Simulation summary

1. CaIn2O4 (Cmcm), P substituting for O (next to 2 Ca and 3 In), 1 in 16: PBEsol net spin moment of the cell 1 μB, largest spin moment on one atom 0.364 μB
2. InAgLa4 (P4/mmm): r²SCAN+D3(BJ)-ATM density of states within about 0.2 eV of the Fermi level 1.084 states/eV per atom
3. PdAg2O2 (C2/m), neutral missing silver atom, 35-atom host supercell, chemical potentials taken from the elemental phases: PBEsol formation energy 0.70 eV
4. PdCuGaO4 (Imma), neutral Ga vacancy, 28-atom cell: r²SCAN-L (remark: doubtful) net spin moment of the cell 0.301 μB, largest spin moment on one atom 0.046 μB